Calculated properties

We ran hybrid DFT (HSE06) on Ba4LaNd3N4 in I4mm, tetragonal and found that its density of states within about 0.4 eV of the Fermi level is 0.536 states/eV per atom, its spin polarisation near the Fermi level is 32.41 % and its largest spin moment on one atom is 2.981 μB.

We ran DFT (r2SCAN) on YLuAl2 in P4/mmm, tetragonal and found that its density of states within about 0.4 eV of the Fermi level is 0.397 states/eV per atom, its highest zone-centre vibration of the computed cell is 298.9 cm⁻¹ and its energy of mixing from YAl and LuAl in the Pm-3m structure is 9.316 meV/atom.